Task: estimate the r2SCAN meta-GGA result for interstitial Ru in rhombohedral LaAlO3 [R-3c].
Answer: distance between Ru and its nearest neighbor O in the +6 charge state 1.83 Å, distance between Ru and its nearest neighbor O in the +5 charge state 1.86 Å, distance between Ru and its nearest neighbor O in the +4 charge state 1.89 Å, distance between Ru and its nearest neighbor O in the +3 charge state 1.90 Å, distance between Ru and its nearest neighbor O in the +2 charge state 1.92 Å and distance between Ru and its nearest neighbor O in the +1 charge state 2.02 Å